Relaxed structures from a DFT study of As substituting for Si at the Σ9 (221)[1-10] symmetric tilt grain boundary in diamond-cubic Si

They can include metastable forms and reference structures, such as a clean host or a free molecule. Learned potentials proposed many of the starting structures, and made any amorphous part.

A periodic cell (AsSi203, charge +1), relaxed in r2SCAN:
204
Lattice="11.549 0 0 0 11.549 0 0 0 31.0026" pbc="T T T"
Si 2.886 6.936 0.26
Si 6.736 6.935 0.26
Si 10.585 6.935 0.26
Si 0.961 5.623 0.677
Si 4.811 5.623 0.677
Si 8.661 5.623 0.677
Si 0.961 10.05 1.24
Si 4.811 10.05 1.24
Si 8.661 10.05 1.239
Si 2.886 8.791 1.649
Si 6.736 8.79 1.647
Si 10.585 8.79 1.647
Si 2.886 1.534 2.091
Si 6.736 1.534 2.091
Si 10.585 1.534 2.091
Si 0.961 0.33 2.694
Si 4.811 0.33 2.694
Si 8.661 0.33 2.694
Si 0.961 4.836 2.901
Si 4.811 4.836 2.901
Si 8.661 4.835 2.901
Si 2.886 3.543 3.324
Si 6.736 3.543 3.324
Si 10.585 3.543 3.324
Si 2.886 8.046 3.891
Si 6.737 8.045 3.889
Si 10.585 8.045 3.889
Si 0.961 6.743 4.305
Si 4.811 6.743 4.305
Si 8.661 6.741 4.307
Si 0.96 11.217 4.912
Si 4.812 11.217 4.912
Si 8.66 11.218 4.912
Si 2.886 9.939 5.3
Si 6.737 9.936 5.298
Si 10.584 9.936 5.298
Si 2.886 2.889 5.626
Si 6.737 2.888 5.626
Si 10.585 2.888 5.626
Si 0.961 1.635 6.184
Si 4.811 1.635 6.184
Si 8.661 1.634 6.187
Si 0.961 6.09 6.58
Si 4.812 6.09 6.579
Si 8.661 6.088 6.583
Si 2.886 4.794 7.013
Si 6.734 4.791 7.018
Si 10.587 4.791 7.018
Si 2.886 9.299 7.545
Si 6.738 9.303 7.542
Si 10.583 9.303 7.542
Si 0.959 8.021 7.942
Si 4.814 8.021 7.942
Si 8.661 8.018 7.944
Si 0.954 0.982 8.463
Si 4.819 0.983 8.463
Si 8.661 0.987 8.466
Si 2.886 11.247 8.891
Si 6.74 11.233 8.904
Si 10.581 11.233 8.904
Si 6.739 4.147 9.3
Si 10.583 4.146 9.3
Si 2.886 4.152 9.295
Si 0.967 2.889 9.845
Si 4.806 2.89 9.845
Si 8.661 2.888 9.86
Si 0.963 7.388 10.185
Si 4.81 7.388 10.185
Si 8.661 7.386 10.189
Si 2.886 6.11 10.58
Si 6.735 6.107 10.583
Si 10.587 6.106 10.583
Si 2.886 10.527 11.143
Si 6.743 10.58 11.176
Si 10.579 10.58 11.177
Si 0.944 9.271 11.613
Si 4.829 9.271 11.613
Si 8.661 9.271 11.606
Si 8.661 2.243 12.163
Si 0.91 2.269 12.156
Si 4.864 2.269 12.156
As 2.887 0.932 12.599
Si 6.749 0.922 12.6
Si 10.573 0.922 12.6
Si 6.739 5.44 12.798
Si 10.583 5.44 12.798
Si 2.886 5.453 12.797
Si 8.661 4.238 13.415
Si 0.97 4.252 13.425
Si 4.802 4.252 13.425
Si 8.661 8.53 13.846
Si 0.961 8.525 13.851
Si 4.813 8.525 13.851
Si 2.887 7.271 14.267
Si 6.738 7.266 14.261
Si 10.584 7.266 14.261
Si 6.745 0.158 14.828
Si 10.577 0.158 14.828
Si 2.886 0.119 14.884
Si 0.937 10.377 15.241
Si 4.835 10.377 15.241
Si 8.661 10.379 15.245
Si 0.96 4.622 15.78
Si 4.813 4.622 15.78
Si 8.661 4.616 15.77
Si 2.886 5.932 16.195
Si 6.739 5.932 16.192
Si 10.582 5.932 16.192
Si 2.887 1.527 16.756
Si 6.74 1.502 16.752
Si 10.582 1.502 16.752
Si 0.952 2.766 17.165
Si 4.821 2.767 17.165
Si 8.661 2.764 17.163
Si 0.959 10.019 17.603
Si 4.814 10.019 17.603
Si 8.661 10.016 17.603
Si 2.886 11.225 18.196
Si 6.739 11.224 18.207
Si 10.583 11.224 18.207
Si 2.886 6.719 18.417
Si 6.737 6.718 18.415
Si 10.585 6.718 18.415
Si 0.961 8.01 18.839
Si 4.812 8.01 18.839
Si 8.661 8.01 18.841
Si 0.96 3.509 19.407
Si 4.812 3.509 19.407
Si 8.661 3.507 19.404
Si 2.886 4.811 19.82
Si 6.737 4.811 19.82
Si 10.585 4.811 19.82
Si 2.886 0.338 20.419
Si 6.736 0.334 20.427
Si 10.585 0.334 20.427
Si 0.961 1.616 20.812
Si 4.812 1.616 20.812
Si 8.661 1.616 20.812
Si 0.961 8.667 21.141
Si 4.811 8.667 21.141
Si 8.661 8.666 21.143
Si 2.886 9.921 21.696
Si 6.736 9.919 21.703
Si 10.585 9.919 21.703
Si 2.886 5.464 22.094
Si 6.736 5.464 22.094
Si 10.585 5.464 22.094
Si 0.961 6.761 22.529
Si 4.811 6.761 22.529
Si 8.661 6.76 22.531
Si 0.962 2.248 23.057
Si 4.81 2.248 23.057
Si 8.661 2.248 23.057
Si 2.886 3.531 23.454
Si 6.736 3.531 23.453
Si 10.586 3.531 23.453
Si 2.886 10.57 23.978
Si 6.736 10.569 23.982
Si 10.585 10.569 23.982
Si 0.961 0.317 24.418
Si 4.811 0.317 24.418
Si 8.661 0.317 24.418
Si 0.961 7.41 24.808
Si 4.811 7.41 24.808
Si 8.661 7.41 24.81
Si 2.886 8.665 25.367
Si 6.736 8.664 25.369
Si 10.585 8.664 25.369
Si 2.886 4.164 25.699
Si 6.735 4.164 25.698
Si 10.586 4.164 25.698
Si 0.961 5.445 26.084
Si 4.811 5.445 26.084
Si 8.661 5.444 26.084
Si 0.961 0.97 26.692
Si 4.811 0.97 26.692
Si 8.66 0.97 26.692
Si 2.886 2.272 27.108
Si 6.735 2.272 27.108
Si 10.585 2.272 27.108
Si 2.886 9.318 27.67
Si 6.736 9.318 27.672
Si 10.585 9.318 27.672
Si 0.961 10.61 28.095
Si 4.811 10.61 28.095
Si 8.661 10.61 28.095
Si 0.961 6.105 28.302
Si 4.811 6.105 28.302
Si 8.66 6.104 28.302
Si 2.886 7.31 28.905
Si 6.736 7.309 28.905
Si 10.585 7.309 28.905
Si 2.886 3.017 29.349
Si 6.736 3.017 29.349
Si 10.585 3.017 29.349
Si 0.961 4.276 29.758
Si 4.811 4.276 29.758
Si 8.661 4.275 29.758
Si 0.961 11.397 30.319
Si 4.811 11.397 30.319
Si 8.661 11.397 30.319
Si 2.886 1.16 30.736
Si 6.736 1.161 30.736
Si 10.585 1.161 30.736

A periodic cell (AsSi203, charge +1), relaxed in r2SCAN:
204
Lattice="11.549 0 0 0 11.549 0 0 0 31.0026" pbc="T T T"
Si 2.886 6.934 0.259
Si 6.736 6.934 0.259
Si 10.586 6.934 0.259
Si 0.962 5.622 0.676
Si 4.811 5.622 0.676
Si 8.661 5.622 0.676
Si 4.811 10.05 1.238
Si 8.661 10.05 1.239
Si 0.962 10.05 1.24
Si 2.886 8.791 1.646
Si 6.736 8.79 1.647
Si 10.586 8.79 1.646
Si 2.887 1.534 2.09
Si 6.736 1.534 2.09
Si 10.586 1.534 2.09
Si 0.962 0.331 2.694
Si 4.812 0.33 2.693
Si 8.661 0.33 2.693
Si 0.962 4.835 2.9
Si 4.811 4.836 2.9
Si 8.661 4.836 2.9
Si 2.886 3.543 3.323
Si 6.736 3.543 3.323
Si 10.586 3.543 3.323
Si 2.887 8.046 3.888
Si 6.736 8.045 3.889
Si 10.586 8.046 3.888
Si 0.962 6.744 4.303
Si 4.811 6.743 4.304
Si 8.662 6.743 4.304
Si 0.961 11.217 4.912
Si 4.812 11.218 4.91
Si 8.66 11.218 4.91
Si 2.887 9.938 5.296
Si 6.736 9.937 5.297
Si 10.585 9.938 5.297
Si 2.889 2.888 5.625
Si 6.736 2.889 5.625
Si 10.584 2.888 5.625
Si 0.962 1.638 6.183
Si 4.813 1.634 6.186
Si 8.659 1.634 6.186
Si 0.962 6.093 6.579
Si 4.812 6.091 6.58
Si 8.66 6.091 6.58
Si 2.885 4.793 7.011
Si 6.736 4.792 7.016
Si 10.588 4.793 7.011
Si 2.888 9.302 7.54
Si 6.736 9.305 7.541
Si 10.585 9.302 7.54
Si 0.962 8.023 7.941
Si 4.813 8.022 7.941
Si 8.66 8.022 7.941
Si 0.962 0.962 8.458
Si 4.816 0.985 8.464
Si 8.656 0.985 8.464
Si 2.895 11.233 8.902
Si 6.736 11.233 8.907
Si 10.577 11.233 8.902
Si 2.906 4.155 9.298
Si 6.736 4.153 9.297
Si 10.566 4.155 9.298
Si 0.962 2.904 9.787
Si 4.819 2.886 9.856
Si 8.653 2.886 9.856
Si 0.962 7.392 10.185
Si 4.814 7.397 10.186
Si 8.659 7.397 10.186
Si 2.888 6.117 10.575
Si 6.736 6.113 10.582
Si 10.584 6.117 10.575
Si 2.881 10.572 11.171
Si 6.736 10.584 11.181
Si 10.591 10.572 11.171
Si 0.962 9.272 11.61
Si 4.814 9.28 11.609
Si 8.658 9.28 11.609
As 0.962 2.239 12.16
Si 4.824 2.252 12.161
Si 8.648 2.252 12.161
Si 2.939 0.905 12.609
Si 6.736 0.93 12.599
Si 10.534 0.905 12.609
Si 2.909 5.454 12.79
Si 6.736 5.456 12.8
Si 10.563 5.453 12.79
Si 4.819 4.244 13.418
Si 8.652 4.244 13.418
Si 0.961 4.309 13.419
Si 4.81 8.534 13.849
Si 8.663 8.534 13.849
Si 0.962 8.531 13.851
Si 2.885 7.271 14.265
Si 6.737 7.277 14.264
Si 10.588 7.271 14.265
Si 2.878 0.154 14.842
Si 6.736 0.156 14.824
Si 10.595 0.154 14.842
Si 0.962 10.379 15.248
Si 4.812 10.389 15.24
Si 8.66 10.389 15.24
Si 0.962 4.611 15.789
Si 4.814 4.616 15.774
Si 8.658 4.616 15.774
Si 2.889 5.927 16.191
Si 6.736 5.934 16.191
Si 10.583 5.927 16.191
Si 6.737 1.5 16.749
Si 2.89 1.505 16.759
Si 10.583 1.505 16.759
Si 0.962 2.753 17.17
Si 4.816 2.762 17.163
Si 8.657 2.762 17.163
Si 0.962 10.017 17.607
Si 4.81 10.018 17.601
Si 8.662 10.018 17.601
Si 2.887 11.221 18.209
Si 6.736 11.221 18.205
Si 10.585 11.221 18.209
Si 2.886 6.715 18.415
Si 6.736 6.717 18.415
Si 10.586 6.715 18.415
Si 0.962 8.008 18.84
Si 4.811 8.009 18.837
Si 8.662 8.009 18.837
Si 0.962 3.507 19.408
Si 4.813 3.506 19.405
Si 8.66 3.506 19.405
Si 2.888 4.808 19.82
Si 6.736 4.809 19.82
Si 10.585 4.808 19.82
Si 2.887 0.333 20.428
Si 6.736 0.332 20.424
Si 10.586 0.333 20.428
Si 0.962 1.613 20.814
Si 4.812 1.613 20.812
Si 8.66 1.614 20.812
Si 0.962 8.664 21.142
Si 4.811 8.664 21.14
Si 8.662 8.664 21.14
Si 2.886 9.917 21.702
Si 6.736 9.916 21.701
Si 10.586 9.917 21.702
Si 2.887 5.462 22.094
Si 6.736 5.462 22.094
Si 10.586 5.462 22.094
Si 0.962 6.758 22.53
Si 4.811 6.759 22.529
Si 8.661 6.759 22.529
Si 0.962 2.247 23.058
Si 4.812 2.247 23.057
Si 8.661 2.247 23.057
Si 2.887 3.529 23.453
Si 6.736 3.529 23.453
Si 10.585 3.529 23.453
Si 2.886 10.567 23.981
Si 6.736 10.566 23.98
Si 10.586 10.567 23.981
Si 0.962 0.315 24.418
Si 4.811 0.314 24.417
Si 8.661 0.314 24.417
Si 0.962 7.408 24.809
Si 4.811 7.409 24.808
Si 8.661 7.409 24.808
Si 2.886 8.662 25.369
Si 6.736 8.662 25.369
Si 10.586 8.662 25.369
Si 2.887 4.162 25.698
Si 6.736 4.162 25.698
Si 10.586 4.162 25.698
Si 0.962 5.443 26.083
Si 4.811 5.443 26.083
Si 8.661 5.443 26.083
Si 0.962 0.968 26.692
Si 4.811 0.968 26.691
Si 8.661 0.968 26.691
Si 2.886 2.271 27.107
Si 6.736 2.271 27.107
Si 10.585 2.271 27.107
Si 2.887 9.317 27.671
Si 6.736 9.317 27.671
Si 10.586 9.317 27.671
Si 0.962 10.609 28.095
Si 4.811 10.609 28.094
Si 8.661 10.609 28.094
Si 0.962 6.103 28.302
Si 4.811 6.103 28.302
Si 8.661 6.103 28.302
Si 2.886 7.308 28.904
Si 6.736 7.308 28.904
Si 10.586 7.308 28.904
Si 2.887 3.016 29.348
Si 6.736 3.016 29.348
Si 10.586 3.016 29.348
Si 0.962 4.274 29.757
Si 4.811 4.274 29.757
Si 8.661 4.274 29.757
Si 0.962 11.396 30.319
Si 4.811 11.396 30.318
Si 8.661 11.396 30.318
Si 2.886 1.16 30.736
Si 6.736 1.16 30.735
Si 10.586 1.16 30.736

A periodic cell (AsSi203, charge +1), relaxed in r2SCAN:
204
Lattice="11.549 0 0 0 11.549 0 0 0 31.0026" pbc="T T T"
Si 2.886 6.932 0.261
Si 6.735 6.932 0.262
Si 10.585 6.932 0.262
Si 0.961 5.62 0.679
Si 4.81 5.62 0.679
Si 8.66 5.62 0.679
Si 0.961 10.048 1.241
Si 4.81 10.048 1.241
Si 8.66 10.048 1.241
Si 2.885 8.789 1.648
Si 6.735 8.789 1.649
Si 10.585 8.789 1.649
Si 2.885 1.532 2.095
Si 6.736 1.531 2.094
Si 10.584 1.531 2.094
Si 0.961 0.328 2.696
Si 4.81 0.328 2.696
Si 8.66 0.326 2.698
Si 0.96 4.833 2.903
Si 4.811 4.833 2.902
Si 8.66 4.834 2.902
Si 2.885 3.542 3.328
Si 6.735 3.541 3.326
Si 10.584 3.541 3.326
Si 2.885 8.045 3.89
Si 6.735 8.045 3.891
Si 10.585 8.045 3.891
Si 0.96 6.742 4.305
Si 4.81 6.742 4.305
Si 8.66 6.742 4.305
Si 0.96 11.217 4.915
Si 4.81 11.217 4.915
Si 8.659 11.215 4.918
Si 2.885 9.936 5.299
Si 6.733 9.935 5.303
Si 10.586 9.935 5.303
Si 2.885 2.886 5.631
Si 6.736 2.886 5.628
Si 10.584 2.886 5.628
Si 0.959 1.634 6.189
Si 4.811 1.634 6.189
Si 8.66 1.633 6.191
Si 0.958 6.089 6.579
Si 4.812 6.089 6.579
Si 8.66 6.091 6.58
Si 2.885 4.797 7.014
Si 6.737 4.792 7.015
Si 10.583 4.792 7.015
Si 2.885 9.307 7.545
Si 6.734 9.305 7.55
Si 10.585 9.305 7.549
Si 0.964 8.02 7.94
Si 4.807 8.02 7.94
Si 8.66 8.022 7.943
Si 0.96 0.983 8.468
Si 4.811 0.983 8.468
Si 8.66 0.984 8.47
Si 2.885 11.238 8.907
Si 6.735 11.237 8.91
Si 10.584 11.237 8.91
Si 2.885 4.129 9.293
Si 6.74 4.144 9.294
Si 10.58 4.144 9.294
Si 0.954 2.89 9.856
Si 4.817 2.89 9.856
Si 8.66 2.886 9.863
Si 0.943 7.402 10.194
Si 4.827 7.402 10.194
Si 8.66 7.401 10.19
Si 2.885 6.128 10.517
Si 6.742 6.105 10.573
Si 10.577 6.105 10.573
Si 2.885 10.589 11.181
Si 6.736 10.592 11.186
Si 10.584 10.592 11.186
Si 0.961 9.29 11.604
Si 4.81 9.29 11.604
Si 8.66 9.288 11.609
Si 0.967 2.228 12.153
Si 4.804 2.228 12.153
Si 8.66 2.236 12.165
Si 2.885 0.937 12.602
Si 6.736 0.946 12.603
Si 10.584 0.945 12.603
As 2.886 5.452 12.791
Si 6.75 5.466 12.795
Si 10.57 5.467 12.795
Si 0.914 4.218 13.428
Si 4.858 4.218 13.428
Si 8.66 4.233 13.416
Si 0.947 8.541 13.841
Si 4.825 8.541 13.841
Si 8.66 8.546 13.85
Si 2.886 7.311 14.299
Si 6.743 7.277 14.268
Si 10.578 7.277 14.268
Si 2.886 0.153 14.825
Si 6.733 0.152 14.824
Si 10.588 0.152 14.823
Si 0.966 10.387 15.248
Si 4.806 10.387 15.248
Si 8.66 10.393 15.246
Si 0.956 4.62 15.781
Si 4.816 4.62 15.782
Si 8.66 4.612 15.773
Si 2.886 5.924 16.197
Si 6.742 5.935 16.193
Si 10.579 5.934 16.193
Si 2.886 1.498 16.748
Si 6.735 1.498 16.748
Si 10.586 1.498 16.748
Si 0.962 2.755 17.162
Si 4.81 2.755 17.162
Si 8.66 2.756 17.161
Si 0.961 10.017 17.605
Si 4.811 10.017 17.605
Si 8.66 10.019 17.603
Si 2.886 11.222 18.209
Si 6.735 11.222 18.209
Si 10.585 11.222 18.209
Si 2.886 6.72 18.422
Si 6.737 6.716 18.419
Si 10.585 6.716 18.419
Si 0.959 8.01 18.841
Si 4.813 8.01 18.841
Si 8.661 8.011 18.84
Si 0.96 3.505 19.403
Si 4.812 3.505 19.403
Si 8.661 3.502 19.402
Si 2.886 4.805 19.819
Si 6.737 4.806 19.82
Si 10.584 4.806 19.82
Si 2.886 0.333 20.427
Si 6.736 0.332 20.427
Si 10.586 0.332 20.427
Si 0.961 1.613 20.812
Si 4.811 1.613 20.813
Si 8.661 1.613 20.814
Si 0.962 8.663 21.144
Si 4.81 8.663 21.144
Si 8.661 8.663 21.143
Si 2.886 9.917 21.703
Si 6.736 9.916 21.703
Si 10.585 9.916 21.703
Si 2.886 5.461 22.094
Si 6.736 5.46 22.095
Si 10.585 5.46 22.095
Si 0.961 6.757 22.531
Si 4.811 6.757 22.531
Si 8.661 6.758 22.531
Si 0.961 2.246 23.058
Si 4.811 2.247 23.058
Si 8.661 2.245 23.058
Si 2.886 3.528 23.454
Si 6.736 3.528 23.455
Si 10.585 3.528 23.455
Si 2.886 10.566 23.983
Si 6.736 10.566 23.983
Si 10.586 10.565 23.983
Si 0.961 0.314 24.418
Si 4.811 0.314 24.418
Si 8.661 0.313 24.419
Si 0.961 7.407 24.811
Si 4.811 7.407 24.811
Si 8.661 7.407 24.811
Si 2.886 8.66 25.371
Si 6.736 8.66 25.371
Si 10.586 8.66 25.371
Si 2.886 4.161 25.699
Si 6.736 4.161 25.7
Si 10.585 4.161 25.7
Si 0.961 5.442 26.085
Si 4.811 5.442 26.085
Si 8.661 5.442 26.086
Si 0.961 0.967 26.693
Si 4.811 0.967 26.693
Si 8.66 0.967 26.693
Si 2.886 2.269 27.109
Si 6.736 2.269 27.109
Si 10.585 2.269 27.109
Si 2.886 9.315 27.673
Si 6.735 9.315 27.673
Si 10.585 9.315 27.673
Si 0.961 10.607 28.096
Si 4.811 10.608 28.096
Si 8.661 10.607 28.096
Si 0.961 6.101 28.304
Si 4.811 6.101 28.304
Si 8.66 6.102 28.304
Si 2.886 7.306 28.907
Si 6.736 7.306 28.907
Si 10.585 7.306 28.907
Si 2.886 3.014 29.35
Si 6.736 3.014 29.351
Si 10.585 3.014 29.351
Si 0.961 4.272 29.759
Si 4.811 4.272 29.759
Si 8.66 4.273 29.759
Si 0.961 11.395 30.321
Si 4.811 11.395 30.32
Si 8.66 11.394 30.32
Si 2.886 1.159 30.739
Si 6.736 1.158 30.739
Si 10.585 1.158 30.739

A periodic cell (AsSi203, charge +1), relaxed in r2SCAN:
204
Lattice="11.549 0 0 0 11.549 0 0 0 31.0026" pbc="T T T"
Si 2.886 6.936 0.261
Si 6.736 6.936 0.261
Si 10.586 6.936 0.261
Si 0.961 5.624 0.678
Si 4.811 5.624 0.678
Si 8.661 5.624 0.678
Si 0.961 10.052 1.24
Si 4.811 10.051 1.24
Si 8.661 10.051 1.24
Si 2.886 8.792 1.648
Si 6.736 8.792 1.648
Si 10.585 8.792 1.648
Si 2.887 1.534 2.093
Si 6.736 1.535 2.093
Si 10.585 1.534 2.093
Si 0.962 0.331 2.696
Si 4.812 0.33 2.696
Si 8.66 0.33 2.696
Si 0.962 4.837 2.902
Si 4.811 4.837 2.902
Si 8.661 4.837 2.902
Si 2.887 3.544 3.325
Si 6.736 3.544 3.326
Si 10.586 3.544 3.325
Si 2.887 8.049 3.89
Si 6.736 8.048 3.89
Si 10.586 8.049 3.889
Si 0.962 6.746 4.304
Si 4.811 6.746 4.305
Si 8.661 6.746 4.305
Si 0.962 11.22 4.915
Si 4.813 11.219 4.915
Si 8.66 11.219 4.915
Si 2.887 9.939 5.3
Si 6.737 9.936 5.303
Si 10.585 9.939 5.3
Si 2.888 2.89 5.627
Si 6.737 2.89 5.628
Si 10.585 2.89 5.627
Si 0.962 1.639 6.187
Si 4.812 1.636 6.188
Si 8.661 1.636 6.188
Si 0.962 6.093 6.579
Si 4.813 6.094 6.58
Si 8.66 6.094 6.579
Si 2.888 4.797 7.011
Si 6.737 4.795 7.015
Si 10.585 4.797 7.011
Si 2.889 9.307 7.546
Si 10.585 9.307 7.545
Si 6.737 9.304 7.551
Si 0.963 8.026 7.939
Si 4.811 8.021 7.946
Si 8.664 8.021 7.946
Si 0.962 0.979 8.465
Si 4.814 0.987 8.467
Si 8.659 0.987 8.467
Si 2.89 11.239 8.907
Si 6.737 11.237 8.909
Si 10.584 11.239 8.907
Si 2.895 4.144 9.289
Si 10.578 4.145 9.289
Si 6.737 4.15 9.295
Si 0.962 2.902 9.834
Si 4.817 2.891 9.857
Si 8.657 2.891 9.857
Si 0.962 7.403 10.187
Si 4.812 7.395 10.195
Si 8.662 7.395 10.196
Si 2.878 6.109 10.562
Si 6.737 6.11 10.579
Si 10.595 6.108 10.564
Si 2.885 10.591 11.181
Si 6.737 10.587 11.183
Si 10.589 10.591 11.181
Si 0.963 9.288 11.604
Si 4.811 9.286 11.607
Si 8.663 9.286 11.606
Si 0.962 2.192 12.114
Si 4.819 2.237 12.157
Si 8.655 2.237 12.157
Si 2.902 0.943 12.604
Si 6.737 0.938 12.598
Si 10.572 0.943 12.604
Si 2.94 5.488 12.792
Si 6.739 5.459 12.798
Si 10.537 5.486 12.793
As 0.964 4.247 13.413
Si 4.825 4.229 13.418
Si 8.652 4.229 13.418
Si 4.818 8.541 13.847
Si 8.656 8.541 13.846
Si 0.963 8.551 13.845
Si 2.883 7.293 14.272
Si 6.737 7.276 14.264
Si 10.591 7.292 14.271
Si 2.889 0.154 14.826
Si 6.738 0.155 14.822
Si 10.586 0.154 14.826
Si 0.963 10.396 15.247
Si 4.814 10.39 15.245
Si 8.662 10.39 15.245
Si 4.82 4.611 15.772
Si 8.653 4.611 15.772
Si 0.961 4.653 15.841
Si 2.909 5.943 16.19
Si 6.736 5.936 16.191
Si 10.563 5.944 16.19
Si 2.896 1.499 16.747
Si 6.737 1.499 16.748
Si 10.578 1.499 16.747
Si 0.963 2.743 17.155
Si 4.816 2.76 17.166
Si 8.659 2.76 17.166
Si 0.962 10.021 17.603
Si 4.812 10.019 17.602
Si 8.662 10.019 17.602
Si 2.887 11.223 18.209
Si 6.737 11.223 18.208
Si 10.586 11.224 18.209
Si 2.887 6.72 18.422
Si 6.737 6.717 18.417
Si 10.587 6.72 18.423
Si 0.963 8.014 18.84
Si 4.814 8.013 18.839
Si 8.66 8.013 18.84
Si 0.962 3.511 19.398
Si 4.814 3.506 19.405
Si 8.66 3.506 19.406
Si 2.889 4.808 19.819
Si 6.737 4.81 19.822
Si 10.584 4.808 19.82
Si 2.888 0.335 20.426
Si 6.737 0.334 20.426
Si 10.586 0.335 20.426
Si 0.962 1.616 20.808
Si 4.812 1.615 20.814
Si 8.661 1.615 20.814
Si 0.962 8.665 21.144
Si 4.811 8.665 21.143
Si 8.662 8.665 21.143
Si 2.886 9.919 21.703
Si 6.736 9.918 21.702
Si 10.586 9.919 21.703
Si 2.886 5.463 22.095
Si 6.736 5.463 22.096
Si 10.586 5.463 22.095
Si 0.962 6.76 22.531
Si 4.811 6.76 22.53
Si 8.661 6.76 22.53
Si 0.962 2.25 23.054
Si 4.812 2.248 23.059
Si 8.661 2.248 23.059
Si 2.887 3.53 23.454
Si 6.736 3.531 23.455
Si 10.585 3.53 23.454
Si 2.886 10.568 23.982
Si 6.736 10.568 23.982
Si 10.586 10.568 23.982
Si 0.961 0.317 24.416
Si 4.811 0.316 24.419
Si 8.661 0.316 24.419
Si 0.962 7.409 24.81
Si 4.811 7.409 24.81
Si 8.661 7.409 24.81
Si 2.886 8.663 25.37
Si 6.736 8.663 25.37
Si 10.586 8.663 25.37
Si 2.886 4.163 25.699
Si 6.736 4.163 25.7
Si 10.586 4.163 25.699
Si 0.961 5.444 26.085
Si 4.811 5.444 26.085
Si 8.661 5.444 26.085
Si 0.961 0.97 26.691
Si 4.811 0.969 26.693
Si 8.661 0.969 26.693
Si 2.886 2.272 27.108
Si 6.736 2.272 27.109
Si 10.585 2.272 27.108
Si 2.886 9.318 27.672
Si 6.736 9.318 27.672
Si 10.586 9.318 27.672
Si 0.961 10.611 28.095
Si 4.811 10.61 28.096
Si 8.661 10.61 28.096
Si 0.961 6.104 28.303
Si 4.811 6.104 28.303
Si 8.661 6.104 28.303
Si 2.886 7.309 28.906
Si 6.736 7.309 28.906
Si 10.586 7.309 28.906
Si 2.886 3.017 29.35
Si 6.736 3.017 29.35
Si 10.585 3.017 29.35
Si 0.961 4.276 29.759
Si 4.811 4.276 29.759
Si 8.661 4.276 29.759
Si 0.962 11.398 30.32
Si 4.811 11.397 30.32
Si 8.661 11.397 30.32
Si 2.886 1.161 30.738
Si 6.736 1.161 30.738
Si 10.585 1.161 30.738
